Simulation summary

r²SCAN+rVV10 gives the reaction MoOF4 → MoF4* + O* on bare Ru(0001) surface (A = 1.01 nm² per cell) (remark: a structure isn't fully relaxed; an unconfirmed saddle) a Bader charge of the reacting Ru atom at the transition state of 0.12 e, a Bader charge of the reacting Mo atom at the transition state of 2.18 e and a Bader charge of the reacting O atom at the transition state of -0.97 e.